r2SCAN run on amorphous InGaO_x (In/Ga = 1/5), O atom (bonded to 3 Ga; 2.53 Å from the defect) at an O vacancy holding one H (charge -1; as H on metal; the missing O was bonded to 1 In and 2 Ga; nearest metals Ga at 1.3 Å, Ga at 2.0 Å, In at 2.2 Å, Ga at 3.5 Å and Ga at 3.6 Å) (remark: not checked against measurements; a learned potential made the glass; metals trap two of the electrons, and in HSE06 such forms are almost never as stable as charge +1; without the cell's charged background, about 0.2 eV higher per unit of positive charge; with the core hole its sign may differ) finished: initial-state chemical shift of the O 1s binding energy from its mean in the defect-free film = -0.58 eV, initial-state contribution to the O 1s binding energy shift, referenced to the same atom with no defect present = -0.23 eV
r2SCAN run on amorphous Ga-Zn oxide (Ga:Zn = 2:1), O atom (bonded to 1 Ga and 2 Zn; 3.15 Å from the defect) at an O vacancy with one H 2.3 Å away (charge -1; as H on metal; the missing O was bonded to 2 Ga and 1 Zn; the metals nearest to the vacant site are Zn at 1.2 Å, Ga at 1.7 Å, Ga at 2.5 Å, Ga at 3.0 Å and Ga at 3.1 Å) (remark: not checked against measurements; a learned potential made the glass; metals trap two of the electrons; without the cell's charged background, about 0.2 eV higher per unit of positive charge; with the core hole its sign may differ) finished: initial-state chemical shift of the O 1s binding energy from its mean in the defect-free film = -0.53 eV, initial-state contribution to the O 1s binding energy shift, referenced to the same atom with no defect present = -0.19 eV
r2SCAN run on amorphous GaZnO_x (Ga/Zn = 5/1), O atom (bonded to 4 Ga; 3.81 Å from the defect) at an O vacancy holding one H (charge +1; as H on metal; the missing O was bonded to 3 Ga; nearest metals Ga at 1.9 Å, Ga at 2.0 Å, Ga at 2.1 Å, Ga at 3.0 Å and Ga at 3.5 Å) (remark: not checked against measurements; a learned potential made the glass; without the cell's charged background, about 0.2 eV higher per unit of positive charge; with the core hole its sign may differ) finished: initial-state chemical shift of the O 1s binding energy from its mean in the defect-free film = 0.69 eV, initial-state contribution to the O 1s binding energy shift, referenced to the same atom with no defect present = 0.25 eV
r2SCAN run on amorphous mixed oxide of indium, gallium and zinc in the atomic proportions 2:1:1, O atom (bonded to 1 Ga and 3 Zn; 3.23 Å from the defect) at interstitial H (charge +1; as a hydroxyl; nearest metals Ga at 2.4 Å, Ga at 2.6 Å, Ga at 2.8 Å, In at 3.1 Å and Zn at 3.1 Å) (remark: not checked against measurements; a learned potential made the glass; without the cell's charged background, about 0.2 eV higher per unit of positive charge; with the core hole its sign may differ) finished: initial-state chemical shift of the O 1s binding energy from its mean in the defect-free film = 0.11 eV, initial-state contribution to the O 1s binding energy shift, referenced to the same atom with no defect present = 0.03 eV
r2SCAN run on amorphous In-Ga-Zn oxide (In:Ga:Zn = 3:2:1), O atom (bonded to 1 In, 2 Ga and 1 Zn; 3.14 Å from the defect) at an O vacancy with one H 2.3 Å away (charge -1; as H on metal; the missing O was bonded to 2 In and 2 Ga; the metals nearest to the vacant site are In at 1.8 Å, Ga at 2.2 Å, In at 2.4 Å, Ga at 2.4 Å and In at 2.8 Å) (remark: not checked against measurements; a learned potential made the glass; metals trap two of the electrons, and in HSE06 such forms are almost never as stable as charge +1; without the cell's charged background, about 0.2 eV higher per unit of positive charge; with the core hole its sign may differ) finished: initial-state chemical shift of the O 1s binding energy from its mean in the defect-free film = -0.54 eV, initial-state contribution to the O 1s binding energy shift, referenced to the same atom with no defect present = 0.06 eV
r2SCAN run on amorphous mixed oxide of indium, gallium and zinc in the atomic proportions 1:4:1, O atom (bonded to 1 In and 2 Ga; 2.61 Å from the defect) at an O vacancy holding one H (charge -1; as H on metal; the missing O was bonded to 1 In and 2 Ga; nearest metals In at 1.8 Å, Ga at 1.8 Å, Ga at 2.4 Å, Ga at 3.2 Å and Ga at 3.3 Å) (remark: not checked against measurements; a learned potential made the glass; metals trap two of the electrons, and in HSE06 such forms are almost never as stable as charge +1; without the cell's charged background, about 0.2 eV higher per unit of positive charge; with the core hole its sign may differ) finished: initial-state chemical shift of the O 1s binding energy from its mean in the defect-free film = 0.12 eV, initial-state contribution to the O 1s binding energy shift, referenced to the same atom with no defect present = -0.19 eV
r2SCAN run on amorphous InZnO_x (In/Zn = 1/2), O atom (bonded to 1 In and 3 Zn; 2.83 Å from the defect) at an O vacancy holding one H (charge -1; as H on metal; the missing O was bonded to 3 In and 1 Zn; nearest metals In at 2.2 Å, In at 2.2 Å, Zn at 2.3 Å, In at 2.3 Å and In at 3.1 Å) (remark: not checked against measurements; a learned potential made the glass; it may ionize in a larger cell; metals trap two of the electrons, and in HSE06 such forms are almost never as stable as charge +1; without the cell's charged background, about 0.2 eV higher per unit of positive charge; with the core hole its sign may differ) finished: initial-state chemical shift of the O 1s binding energy from its mean in the defect-free film = -0.13 eV, initial-state contribution to the O 1s binding energy shift, referenced to the same atom with no defect present = -0.05 eV
r2SCAN run on amorphous InZnO_x (In/Zn = 2/1), O atom (bonded to 4 In; 3.10 Å from the defect) at an O vacancy holding one H (charge +1; as H on metal; the missing O was bonded to 4 In; nearest metals In at 1.9 Å, In at 2.1 Å, In at 2.4 Å, In at 2.6 Å and In at 3.3 Å) (remark: not checked against measurements; a learned potential made the glass; without the cell's charged background, about 0.2 eV higher per unit of positive charge; with the core hole its sign may differ) finished: initial-state chemical shift of the O 1s binding energy from its mean in the defect-free film = -0.06 eV, initial-state contribution to the O 1s binding energy shift, referenced to the same atom with no defect present = 0.02 eV